First-principles data

When the reaction CH3CH2C(O)CHCHCHCHCH* → CH3CH2C(O)CHCHCCHCH* + H* on Mo(110) is calculated with r2SCAN+rVV10//rev-vdW-DF2 (remark: not checked against measurements), the surface reaction energy ΔE, each adsorbate in its own cell is -0.55 eV.
When TaBr₅ on Al-terminated Al₃Ta(110) with 7.2 Br atoms per nm² preadsorbed (supercell area of 1.4 nm²) is calculated with optB88-vdW//rev-vdW-DF2 (remark: the same calculation in rev-vdW-DF2 missed its lab check on clean surfaces; the surface itself rearranges; may include a further rebuilding of the surface; it binds differently on the clean surface), the adsorption energy penalty vs. the clean surface (positive = weaker binding) is 1.71 eV.